First-principles data

With vdW-DF-cx, we obtain for a (11-20)-oriented surface of TiNb4AlC2 (P-6m2, hexagonal) (film thickness 4.6 Å) a mean density of states in a window of roughly ±0.2 eV centred on EF of 0.845 states/eV per atom.
With r2SCAN+D3(BJ), we obtain for a (0001)-oriented surface of 2H-Ag (film thickness 7.1 Å) a mean density of states in a window of roughly ±0.2 eV centred on EF of 0.283 states/eV per atom.
With r2SCAN, we obtain for a (11-20)-oriented surface of FeCo5 (P-6m2, hexagonal) (film thickness 4.9 Å) (remark: doubtful) a mean density of states in a window of roughly ±0.2 eV centred on EF of 0.894 states/eV per atom and a spin polarisation in the vicinity of the Fermi level of -60.41 %.
With BLYP, we obtain for a (1 1 0)-oriented surface of fcc In (film thickness 10.1 Å) (remark: doubtful) a mean density of states in a window of roughly ±0.2 eV centred on EF of 0.604 states/eV per atom.
With PW91, we obtain for a (110) film of ScAg (about 12 Å thick) a mean density of states in a window of roughly ±0.2 eV centred on EF of 1.010 states/eV per atom.
With PBE, we obtain for the (100) surface of GdCuAs2 (P4/nmm) (3.9 Å film) (remark: doubtful) a mean density of states in a window of roughly ±0.2 eV centred on EF of 0.441 states/eV per atom and a spin polarisation in the vicinity of the Fermi level of -38.39 %.
Calculations on a (1 0 0)-oriented surface of Ti3Ta2NbC6 (C2/m, monoclinic) (film thickness 4.7 Å) with PBEsol yield a mean density of states in a window of roughly ±0.2 eV centred on EF of 0.489 states/eV per atom.
Calculations on a (0001)-oriented surface of hcp Cu (film thickness 8.4 Å) with vdW-DF-cx yield a mean density of states in a window of roughly ±0.2 eV centred on EF of 0.365 states/eV per atom.